DFT results

Task: estimate the MACE-MPA-0+D3(BJ) (machine-learned potential) result for CaCdOTe (space group P63mc) (remark: without LO-TO splitting).
Answer: maximum zone-center phonon frequency (no LO-TO splitting) 451 1/cm

Task: estimate the HISS result for FeIr7 (space group Fm-3m) (5 GPa) (remark: not the ground state).
Answer: lowest q = 0 optical phonon frequency ν_opt (minus sign if imaginary) 108.6 1/cm